{"formula": "CrAgSrTe3", "sg": "P2_1/m", "xc": "PBEsol+DMFT", "maximum dynamically screened moment of a d shell in the paramagnetic state [μB]": 3.494, "highest instantaneous on-site magnetic moment of the d electrons [μB]": 3.678}
{"formula": "(11-20)-oriented Ce2N2Se surface", "sg": "P-3m1", "case": "slab thickness = 7.8 Å", "xc": "TASK", "ionization potential [eV]": 4.2}
{"formula": "ordered Li4OBr1.5Cl0.5", "sg": "Amm2", "xc": "PBEsol", "E_f [eV/atom]": -1.8}
{"formula": "Ga2SrTe4", "sg": "Cccm", "case": "neutral Sr vacancy, cell size N_atoms = 28", "xc": "r²SCAN", "average outward displacement of the defect's nearest neighbors [Å]": 0.000, "maximum change in position of a host atom [Å]": 0.057}
{"formula": "Ni2B", "sg": "I4/mcm", "case": "Ni-site Rh, 1 out of 16", "xc": "r2SCAN+rVV10", "density of states within about 0.4 eV of the Fermi energy [states/eV per atom]": 0.631}
{"formula": "Cu8Ge", "sg": "I4/mmm", "case": "(100) surface, 7.6 Å film", "xc": "LDA", "work function Φ [eV]": 4.9}
{"formula": "(111)-oriented PdNa2H6 surface", "sg": "Fm-3m", "case": "slab thickness = 16.7 Å", "xc": "r2SCAN+rVV10", "surface energy [J/m^2]": 0.3}
{"formula": "Co2AgAl", "sg": "P3m1", "case": "(11-20) surface, 8.1 Å film", "xc": "r2SCAN+rVV10", "work function Φ [eV]": 4.4}